{"compound": "CdAlBiS", "space_group": "R3m", "method": "LDA", "theoretical band gap [eV]": 0.0}
{"compound": "ReO3", "space_group": "P4/mmm", "method": "LDA", "theoretical band gap [eV]": 0.0, "expt.": "ReO3 (phase not stated): band gap 0 eV (metallic, no gap)"}